First-principles data

According to OFR2, Hf8Ni6CuAu (Cm) (remark: doubtful: it includes the strain energy of another functional's geometry) has an energy relative to the composition-weighted average of Hf4Ni3Au and Hf4Ni3Cu in their Pm forms of -0.697 meV/atom.